DFT results

According to r²SCAN, Na3BO3 in Imm2 has a magnetic moment of 0.0 μ_B/atom.
At the r²SCAN level, CeEuN2 in P4/mmm shows a B_0 of 129 GPa.